Simulation summary

Q: What does rev-vdW-DF2 give for the dissociation step *CH3N(C)CH2 → *CH3NC + *CH2 on the (111) facet of Cu (remark: a stray imaginary mode, so a lower structure may lie near)?
A: The N-C distance in the transition state (breaking bond) is 2.05 Å, the magnitude of the transition state's imaginary frequency (rigid slab) is 367 cm-1, the net Bader charge on the adsorbate in the transition state is -0.68 e and the zero-point correction to the forward barrier is -0.15 eV.

Q: What does PBE0-D3(BJ)//ωB97X-D3(BJ) give for the gas-phase dissociative electron attachment e⁻ + Ir(C5Me5) → Ir⁻ + C5Me5 (remark: not checked against measurements; a ground state's spin is unsure)?
A: The thermochemical threshold energy at 0 K is 1.60 eV.

Q: What does r2SCAN with semicore states give for an In atom (bonded to 6 O at 2.02 to 2.30 Å) in InGaZnO4 quenched into the amorphous state at 270 K ps⁻¹ (quenched sample no. 3, free of defects) (remark: such values missed their lab check, which had only other elements; a learned potential made the glass; the sign means little, as η is near 1)?
A: The quadrupole coupling C_Q of ¹¹⁵In is 313 MHz.

Q: What does ωB97M-V//r2SCAN+rVV10 with a CCSD(T) cluster correction give for the reaction O-H* + (O)2AlMe* → (O)3Al* + CH4 (later ligand exchange; following O-H* + AlMe3 → O-AlMe2* + CH4 and then O-H* + O-AlMe2* → (O)2AlMe* + CH4; the grafted Al is bonded to two O and one OH of the surface) on a-SiO2 with 4.1 OH/nm² (lateral cell area of 1.45 nm²) (remark: r2SCAN+rVV10 missed its lab check on barriers; one patch of a glass that a learned potential made)?
A: The activation barrier is 1.19 eV.

Task: estimate the r2SCAN+rVV10 result for CoCp(CO)2 adsorbed on Ru(0001), with a quarter layer of O in hcp hollows (2×2) (coverage 0.99 per nm², intact).
Answer: shortest bond from adsorbate Co to surface Ru 2.60 Å, shortest bond from adsorbate C to surface Ru 2.11 Å, shortest bond from adsorbate O to surface Ru 2.17 Å, largest change in Co-C bond length on adsorption 0.167 Å, largest change in C-O bond length on adsorption 0.093 Å and largest change in C-C bond length on adsorption -0.015 Å

Q: What does harmonic transition-state theory on optB88-vdW//rev-vdW-DF2 give for the reaction SiHOC(CH3)(CHC(CH3)(O))* → acac* + SiH* on Rh(111) (acac: acetylacetonate) (remark: the same calculation in rev-vdW-DF2 missed its lab check on barriers; the saddle has no imaginary mode on a rigid slab)?
A: The log10 of the forward rate constant in s⁻¹ (200 °C) is 5.0, the log10 of the forward rate constant in s⁻¹ (300 °C) is 6.4, the log10 of the forward rate constant in s⁻¹ (400 °C) is 7.4 and the log10 of the backward rate constant in s⁻¹ (300 °C, per site at unit coverages) is 9.1.

Q: What does r2SCAN meta-GGA give for CaSn3 (Pm-3m) (r2SCAN structure) (remark: the lattice has imaginary phonons at 295 K in one or more functionals)?
A: The mean Fermi velocity is 10.5 ×10⁵ m/s.

Task: estimate the r2SCAN+rVV10//rev-vdW-DF2 result for cyclo-CH(Si)CHCHCHCH adsorbed on the Co/Si-terminated CoSi2(110) surface (remark: the same calculation in rev-vdW-DF2 missed its lab check).
Answer: formation energy (against SiH4(g), CH4(g) and H2(g)) 5.31 eV